DFT results

formula & space group & system & theory & result \\
\hline
α-AlF$_3$ & R$\bar{3}$c, no. 167 & B replacing Al & DD-RSH-CAM & closest boron–fluorine distance, charge state -1 1.43 Å; boron displacement from the lattice site in the -1 charge state 0.62 Å; closest boron–fluorine distance, charge state -2 2.04 Å; boron displacement from the lattice site in the -2 charge state 0.03 Å \\
rutile MgF2 & P42/mnm & B on Mg's site & DFT-HSE06 & closest boron–fluorine distance, charge state +1 1.38 Å; boron displacement from the lattice site in the +1 charge state 0.67 Å; closest boron–fluorine distance, charge state 0 1.45 Å; boron displacement from the lattice site in the 0 charge state 0.61 Å; closest boron–fluorine distance, charge state -1 1.43 Å; boron displacement from the lattice site in the -1 charge state 1.47 Å \\